Simulation summary

Crystal	Space group	System	Method	Remark	Result	lab value
tetragonal Ge2N4SiTi	I-4	-	r²SCAN	-	cell volume per atom 13 Å³/atom	-
cubic AlCr4CuS8	F-43m	biaxially strained by -1.5% in the (001) plane	GGA-PBE	without LO-TO splitting	maximum zone-center phonon frequency (no LO-TO splitting) 418 1/cm	-
InF3	Pm-3m	-3% biaxial strain in the (110) plane	GGA-PBE	-	volumetric mass density 3.998 g/cc; average distance from each atom to its closest neighbor 2.065 Å; minimum first-shell coordination distance d_min of In 2.034 Å; longest center-to-vertex distance in the In coordination polyhedron 2.096 Å; strain component in the direction normal to (110) 2.882 %	unstrained InF3 (hexagonal, R-3c): density 4.39 g/cm³ (298 K)
α-quartz SiO2	P3221	+2% uniaxial strain along [11-20], other dimensions held	non-SCC DFTB (tight binding)	-	strain-induced change in total energy 1.179 meV/atom; uniaxial stress σ (positive in tension) 1.569 GPa	-
tetragonal K2O6WZr	P4/mmm	under 12 GPa pressure	GGA-PBE	-	cell volume per atom 13 Å³/atom	-
cubic O3PbTi	Pm-3m	fixed PbSnO3 cell	r²SCAN	-	average distance from each atom to its closest neighbor 2.209 Å; average nearest-neighbor distance at the 6-coordinate Ti site 2.040 Å	-
monoclinic CHf3N2	P2/m	biaxially strained by +3% in the (100) plane	PET-OMAD-S (machine-learned potential)	-	strain-induced change in total energy 30.44 meV/atom; direction-averaged in-plane stress σip (positive for tension) 13.43 GPa	-
HfSSe	-	2D sheet, uniaxial Δa/a0 = +1.6%, with a the shortest lattice vector	GGA-PBE	-	ionization potential (IP) 5.9 eV	-
monoclinic Mo3Te8W	Pm	under 2 GPa pressure	PBE+D3(BJ)	-	cell volume per atom 23 Å³/atom	-
GeSi3O8	C2/m	+1% biaxial strain in the (001) plane, other dimensions held	GGA-PBEsol	-	average distance from each atom to its closest neighbor 1.790 Å; minimum first-shell coordination distance d_min of O 1.774 Å; longest center-to-vertex distance in the O coordination polyhedron 1.913 Å	-
trigonal Ge4PbSi3	P3m1	-	GGA-PBE	-	volumetric mass density 4.955 g/cc; average distance from each atom to its closest neighbor 2.466 Å; lattice parameter a 4.069 Å; cell length c 13.61 Å; average nearest-neighbor distance at the 4-coordinate Pb site 2.671 Å	-
rhombohedral AlGaO3	R3c	+3.6% equibiaxial strain in (0001), other strain components zero	WC	-	hole conductivity effective mass (directional harmonic mean) 1.862 m_0	-